First-principles data

At the GGA-PBEsol level, tetragonal Sc₂PC₂ in I4/mmm, #139 shows a ρλ figure of merit for basal-plane transport of 17.68 10⁻¹⁶ Ω m², a ρλ figure of merit for c-axis transport of 11.59 10⁻¹⁶ Ω m², a Poisson's ratio νH in the Hill approximation of 0.208, a longitudinal sound velocity vl (polycrystalline) of 8.841 km s⁻¹, a polycrystalline transverse sound velocity of 5.367 km s⁻¹ and a θD from elastic constants of 762.7 K.
According to GGA-PBEsol, B1 TiC (+2.4% biaxial strain parallel to (001), zero out-of-plane strain) has a ρλ figure of merit for basal-plane transport of 24.05 10⁻¹⁶ Ω m², a ρλ figure of merit for c-axis transport of 25.57 10⁻¹⁶ Ω m², a ΔE vs. the undeformed cell of 22.19 meV/atom and an avg. in-plane stress (+ = tension) of 14.08 GPa.
According to r²SCAN, Ag in Fm-3m (-1.5% biaxial strain in the (001) plane) has a ρλ figure of merit for basal-plane transport of 8.453 10⁻¹⁶ Ω m², a ρλ figure of merit for c-axis transport of 8.367 10⁻¹⁶ Ω m², a ΔE vs. the undeformed cell of 1.871 meV/atom and an avg. in-plane stress (+ = tension) of -1.444 GPa.
According to GGA-PBEsol, ScAg2 in I4/mmm (on the lattice of ScCu2) has a ρλ figure of merit for basal-plane transport of 13.19 10⁻¹⁶ Ω m² and a ρλ figure of merit for c-axis transport of 17.56 10⁻¹⁶ Ω m².
At the GGA-PBEsol level, O1-LiTiS₂ shows a ρλ figure of merit for basal-plane transport of 10.43 10⁻¹⁶ Ω m² and a ρλ figure of merit for c-axis transport of 50.18 10⁻¹⁶ Ω m².
At the GGA-PBEsol level, Pd2GeSi in P4/mmm shows a ρλ figure of merit for basal-plane transport of 9.288 10⁻¹⁶ Ω m², a ρλ figure of merit for c-axis transport of 6.800 10⁻¹⁶ Ω m² and a Poisson's ratio νH in the Hill approximation of 0.460.
According to GGA-PBE, hcp Y in P6₃/mmc, #194 ((0001) biaxial strain, ε = +1.5%) has a ρλ figure of merit for basal-plane transport of 15.62 10⁻¹⁶ Ω m², a ρλ figure of merit for c-axis transport of 6.358 10⁻¹⁶ Ω m², a ΔE vs. the undeformed cell of 3.955 meV/atom and an avg. in-plane stress (+ = tension) of 1.323 GPa.
According to r²SCAN, tetragonal TaAlRu₂ in P4/mmm, #123 has a ρλ figure of merit for basal-plane transport of 23.57 10⁻¹⁶ Ω m² and a ρλ figure of merit for c-axis transport of 46.04 10⁻¹⁶ Ω m².
At the GGA-PBEsol level, B2 RuAl in Pm-3m (-2.25% biaxial strain in the (111) plane, other dimensions held) shows a ρλ figure of merit for basal-plane transport of 5.266 10⁻¹⁶ Ω m², a ρλ figure of merit for c-axis transport of 5.429 10⁻¹⁶ Ω m², a ΔE vs. the undeformed cell of 23.41 meV/atom and an avg. in-plane stress (+ = tension) of -13.44 GPa.
At the GGA-PBEsol level, B2 YZn in Pm3̄m, #221 (uniaxially strained by -1.5% along [001]) shows a ρλ figure of merit for basal-plane transport of 10.21 10⁻¹⁶ Ω m², a ρλ figure of merit for c-axis transport of 10.38 10⁻¹⁶ Ω m², a ΔE vs. the undeformed cell of 0.733 meV/atom and a uniaxial stress σ (positive in tension) of -0.772 GPa.
According to r²SCAN, tetragonal Mo₂RuCu in P4mm, #99 has a ρλ figure of merit for basal-plane transport of 9.817 10⁻¹⁶ Ω m² and a ρλ figure of merit for c-axis transport of 10.06 10⁻¹⁶ Ω m².
At the GGA-PBEsol level, hcp Re in P63/mmc (-2.4% biaxial strain in the (0001) plane) shows a ρλ figure of merit for basal-plane transport of 6.479 10⁻¹⁶ Ω m², a ρλ figure of merit for c-axis transport of 4.060 10⁻¹⁶ Ω m², a ΔE vs. the undeformed cell of 45.96 meV/atom and an avg. in-plane stress (+ = tension) of -21.86 GPa.
According to r²SCAN, L10 TiAl (at p = 10 GPa) has a ρλ figure of merit for basal-plane transport of 7.955 10⁻¹⁶ Ω m² and a ρλ figure of merit for c-axis transport of 10.04 10⁻¹⁶ Ω m².
According to GGA-PBEsol, tetragonal YC₂ in I4/mmm, #139 has a ρλ figure of merit for basal-plane transport of 11.84 10⁻¹⁶ Ω m² and a ρλ figure of merit for c-axis transport of 8.155 10⁻¹⁶ Ω m².
At the GGA-PBEsol level, TiN (uniaxially strained by +2.4% along [001]) shows a ρλ figure of merit for basal-plane transport of 5.906 10⁻¹⁶ Ω m², a ρλ figure of merit for c-axis transport of 6.092 10⁻¹⁶ Ω m², a ΔE vs. the undeformed cell of 9.769 meV/atom and a uniaxial stress σ (positive in tension) of 12.97 GPa.
According to GGA-PBEsol, tetragonal IrCuIn₂ in P4/mmm, #123 has a ρλ figure of merit for basal-plane transport of 11.96 10⁻¹⁶ Ω m² and a ρλ figure of merit for c-axis transport of 14.30 10⁻¹⁶ Ω m².
According to GGA-PBEsol, Cu3Au-type HfIr₃ (+2.4% biaxial strain parallel to (001), zero out-of-plane strain) has a ρλ figure of merit for basal-plane transport of 8.454 10⁻¹⁶ Ω m², a ρλ figure of merit for c-axis transport of 7.535 10⁻¹⁶ Ω m², a ΔE vs. the undeformed cell of 34.66 meV/atom and an avg. in-plane stress (+ = tension) of 14.39 GPa.
At the GGA-PBEsol level, NiAs-type SnCu shows a ρλ figure of merit for basal-plane transport of 8.439 10⁻¹⁶ Ω m² and a ρλ figure of merit for c-axis transport of 10.37 10⁻¹⁶ Ω m².
According to GGA-PBEsol, VZrC2 in P-6m2 (on the lattice of VTaC2) has a ρλ figure of merit for basal-plane transport of 26.23 10⁻¹⁶ Ω m² and a ρλ figure of merit for c-axis transport of 9.455 10⁻¹⁶ Ω m².
At the GGA-PBE level, delta-WN in P6̄m2, #187 shows a ρλ figure of merit for basal-plane transport of 5.479 10⁻¹⁶ Ω m² and a ρλ figure of merit for c-axis transport of 4.902 10⁻¹⁶ Ω m².
According to GGA-PBEsol, fluorite-type PtSn₂ in Fm3̄m, #225 (uniaxially strained by +1.5% along [111]) has a ρλ figure of merit for basal-plane transport of 13.90 10⁻¹⁶ Ω m², a ρλ figure of merit for c-axis transport of 13.39 10⁻¹⁶ Ω m², a ΔE vs. the undeformed cell of 1.224 meV/atom and a uniaxial stress σ (positive in tension) of 1.117 GPa.
According to GGA-PBE, RuRh in R-3m has a ρλ figure of merit for basal-plane transport of 3.832 10⁻¹⁶ Ω m² and a ρλ figure of merit for c-axis transport of 4.748 10⁻¹⁶ Ω m².
According to GGA-PBEsol, trigonal Zr₂CN in P3̄m1, #164 has a ρλ figure of merit for basal-plane transport of 21.66 10⁻¹⁶ Ω m² and a ρλ figure of merit for c-axis transport of 8.083 10⁻¹⁶ Ω m².
At the GGA-PBEsol level, hexagonal MgB₂ (under uniaxial strain of +1.6% in the [0001] direction, other dimensions fixed) shows a ρλ figure of merit for basal-plane transport of 8.257 10⁻¹⁶ Ω m², a ρλ figure of merit for c-axis transport of 11.28 10⁻¹⁶ Ω m², a ΔE vs. the undeformed cell of 2.095 meV/atom and a uniaxial stress σ (positive in tension) of 4.031 GPa.
According to GGA-PBEsol, cubic V in Im3̄m, #229 ((001) biaxial strain, ε = -0.5%) has a ρλ figure of merit for basal-plane transport of 3.350 10⁻¹⁶ Ω m², a ρλ figure of merit for c-axis transport of 3.376 10⁻¹⁶ Ω m², a ΔE vs. the undeformed cell of 0.430 meV/atom and an avg. in-plane stress (+ = tension) of -1.273 GPa.
According to GGA-PBE, bcc Ta ((001) biaxial strain, ε = +1%) has a ρλ figure of merit for basal-plane transport of 4.431 10⁻¹⁶ Ω m², a ρλ figure of merit for c-axis transport of 4.176 10⁻¹⁶ Ω m², a ΔE vs. the undeformed cell of 2.337 meV/atom and an avg. in-plane stress (+ = tension) of 2.174 GPa.
According to GGA-PBEsol, B2 AgCd (uniaxially strained by +1.2% along [111]) has a ρλ figure of merit for basal-plane transport of 9.064 10⁻¹⁶ Ω m², a ρλ figure of merit for c-axis transport of 8.622 10⁻¹⁶ Ω m², a ΔE vs. the undeformed cell of 0.980 meV/atom and a uniaxial stress σ (positive in tension) of 1.245 GPa.
According to r²SCAN, hexagonal Lu in P6₃/mmc, #194 (under uniaxial strain of +2% in the [0001] direction, other dimensions fixed) has a ρλ figure of merit for basal-plane transport of 16.08 10⁻¹⁶ Ω m², a ρλ figure of merit for c-axis transport of 5.827 10⁻¹⁶ Ω m², a ΔE vs. the undeformed cell of 3.174 meV/atom and a uniaxial stress σ (positive in tension) of 1.719 GPa.
At the r²SCAN level, D022 TiAl3 in I4/mmm shows a ρλ figure of merit for basal-plane transport of 14.02 10⁻¹⁶ Ω m² and a ρλ figure of merit for c-axis transport of 15.27 10⁻¹⁶ Ω m².
At the LDA level, W ((111) biaxial strain, ε = +1%) shows a ρλ figure of merit for basal-plane transport of 7.717 10⁻¹⁶ Ω m², a ρλ figure of merit for c-axis transport of 7.505 10⁻¹⁶ Ω m², a ΔE vs. the undeformed cell of 4.952 meV/atom and an avg. in-plane stress (+ = tension) of 5.333 GPa.
At the GGA-PBEsol level, δ′-NbN in P63/mmc (+1% biaxial strain in the (0001) plane) shows a ρλ figure of merit for basal-plane transport of 23.01 10⁻¹⁶ Ω m², a ρλ figure of merit for c-axis transport of 15.33 10⁻¹⁶ Ω m², a ΔE vs. the undeformed cell of 4.890 meV/atom and an avg. in-plane stress (+ = tension) of 7.208 GPa.
At the GGA-PBEsol level, Ta2RuAl in I4/mmm (on the lattice of Ta2RuCu) shows a ρλ figure of merit for basal-plane transport of 8.176 10⁻¹⁶ Ω m² and a ρλ figure of merit for c-axis transport of 4.984 10⁻¹⁶ Ω m².